rhombohedral Cs₄CdAs₂ (R3̄m); LDA; m_e*: 0.26 mₑ
InGa4P2As3 (Imm2); LDA; m_e*: 0.04 mₑ